Calculated properties

DD-PBE0 predicts that MgSr₂Se₃ (P3̄m1) (in the unit cell of Sr₂MgS₃) has a theoretical VBM–CBM gap of 2.8 eV.